With r²SCAN ΔSCF on r²SCAN+rVV10 geometries, we obtain for a surface Hf atom (bonded to 6 O; 0.8 Å below the adsorbate-free surface's top heavy atom) beside intact adsorbed B2H6 on bare, unpassivated (001) surface of the monoclinic polymorph of HfO$_2$ (coverage 0.95 per nm²) (remark: its lab check passed, but had no case like this; the surface is metastable, as it has a lower form; its calibration, in a metal, may not carry over; at best metastable, as a reacted form is lower; a bond of the surface opens; less sure for a transition metal in a compound) a Hf 4f7/2 binding energy (referenced to the vacuum level of the adsorbate-free surface, calibrated to one measured line) of 21.94 eV.